Simulation summary

formula & symmetry & theory & density of electronic states g(E) within roughly 0.4 eV on either side of the Fermi level [states/eV per atom] & Γ-point frequency of the computational cell's topmost phonon branch [cm^-1] & mixing enthalpy with respect to P4/mmm Hf$_{2}$Ru and P4/mmm Nb$_{2}$Ru [meV/atom] \\
\hline
Hf$_{3}$Nb$_{5}$Ru$_{4}$ & I4/mmm & DFT (PBEsol) & 0.825 & 222.1 & 39.34 \\